We ran DFT-r2SCAN on AsO₄Ru in I4₁md, No. 109 and found that its lowest optical phonon at the zone centre (negative if imaginary) is 141.5 cm⁻¹.

When CNSi₂Zr₄ in P3̄m1, No. 164 (biaxially strained by -2.25% in the (0001) plane, cell otherwise fixed) is calculated with MACE-MPA-0 (machine-learned potential), the lowest optical phonon at the zone centre (negative if imaginary) is 85.60 cm⁻¹.

When CdBi2HfO6 in R3 (on the lattice of MgBi2HfO6) is calculated with DFT-PBEsol, the lowest optical phonon at the zone centre (negative if imaginary) is 99.79 cm⁻¹, the mean electronic relative permittivity is 6.204, the long-wavelength refractive index (mean over directions) is 2.491 and the birefringence (extraordinary less ordinary index) is -0.107.

We ran DFT-HSE06 on BaRu₂Sn in R3̄m, No. 166 and found that its lowest optical phonon at the zone centre (negative if imaginary) is 37.68 cm⁻¹.